Calculated properties

gaseous Rh(OOH)F5 / ωB97M-V//ωB97X-D3(BJ) (remark: spin-contaminated; a ground state's spin is unsure; a species has a lower, rearranged form) / lowest-energy spin multiplicity 2
gaseous Mo(SiH2Br)Br3 / ωB97M-V//ωB97X-D3(BJ) / lowest-energy spin multiplicity 3